First-principles data

compound  space group  theory  volume per atom [Å³ per atom]
Ir2CoGe4  C2/m  r2SCAN  16.3
Li4Al2GaBSe8  C2  r2SCAN  21.8
rhombohedral Nb3 S8 Ta1  #166  rVV10  20.4
tetragonal Ba1 P2 Rh1 Ru1  #119  HSEsol  19.2
monoclinic Fr4 Mg2 S1 Se3  #8  PET-MAD-S 1.6 (machine-learned potential)  37.7
HfZr2Ru3Ge2Si  Amm2  PBEsol  15.8
orthorhombic Ge2 Si1  #20  GAM  21.0
rhombohedral Ba1 Sr1 Te2  #166  PBEsol  38.9